First-principles data

[r2SCAN+rVV10] freestanding (112)-oriented tetragonal Hf0.5Zr0.5O2 (P42/nmc) thin film with a thickness of 8 cation layers, indexed on a 3.6 × 3.6 × 5.2 Å cell, Hf and Zr in alternate planes, with 1 × (O added as a peroxide) on each face per 37 Å² cell (remark: not checked against measurements; rough): triplet–singlet energy difference (positive when the singlet is lower) = 4.0 eV
[transition-state theory on HSE06-D3(BJ)//r2SCAN+rVV10] amorphous Al2O3 with 7.2 OH per nm², reaction O-H* + SiMe2Cl2 → O-SiMe2Cl* + HCl (SiMe2Cl2 = dichlorodimethylsilane), 1.11 nm² cell, gas at 10 Pa (remark: r2SCAN+rVV10 missed its lab check on sticking probabilities; one patch of a glass that a learned potential made; the adsorbed product is no minimum; the slab has a lower form): log10(r_net / s⁻¹) per site at 150 °C, competing reactions neglected = 4.4, log10(r_net / s⁻¹) per site at 250 °C, competing reactions neglected = 4.3, log10(r_net / s⁻¹) per site at 350 °C, competing reactions neglected = 4.3, log10(r_net / s⁻¹) per site at 450 °C, competing reactions neglected = 4.2
[HSE06 on r2SCAN geometries] amorphous Ga-Zn mixed oxide with a molar Ga-to-Zn ratio of 1:2, Ga atom (bonded to 4 O at 1.81 to 1.94 Å), defect-free, quenched sample 1 (remark: such values missed their lab check; a learned potential made the glass): NQCC C_Q for Ga-71 = -20.1 MHz
[transition-state theory on r2SCAN+rVV10] clean W(110), reaction [C4H12NSi]* + HfCp(NMe2)3 → NMe2* + [C4H12NSi]Hf(C5H5)(NMe2)2* (HfCp(NMe2)3 = (cyclopentadienyl)tris(dimethylamido)hafnium) at a full inhibitor layer of bis(dimethylamino)dimethylsilane (bound by SiMe2(NMe2)2 → SiC4H12N* + C2H6N*; 1.3 per nm²), 1.48 nm² cell, gas at 10 Pa (remark: not checked against measurements; from a constrained structure, not a true saddle; the final products' energy is unknown; with estimated vibrations): log10(r_net / s⁻¹) per site at 150 °C, competing reactions neglected = -44.2, log10(r_net / s⁻¹) per site at 250 °C, competing reactions neglected = -37.1, log10(r_net / s⁻¹) per site at 350 °C, competing reactions neglected = -32.3